First-principles data

Compound, Symmetry, Method, Density of states N(E) averaged over approximately EF ± 0.2 eV [states/eV per atom]
Cd₇Sn, #225, rVV10, 0.368